{"compound": "amorphous SiO₂ with a methylated surface, used as a model of SiOCH, having 2.8 Si-CH₃ and 1.4 OH per square nanometer", "system": "octylphosphonic acid adsorbed, 2.90 nm² cell", "method": "transition-state theory on ωB97M-V//r2SCAN+rVV10", "remark": "not checked against measurements; one patch of a glass that a learned potential made; the slab may have a lower form", "Arrhenius activation energy of molecular desorption (250 °C) [eV]": 1.43, "log10 of the rate constant of molecular desorption in s⁻¹ (150 °C)": 3.8, "log10 of the rate constant of molecular desorption in s⁻¹ (250 °C)": 7.1, "log10 of the rate constant of molecular desorption in s⁻¹ (350 °C)": 9.3, "log10 of the rate constant of molecular desorption in s⁻¹ (450 °C)": 10.9}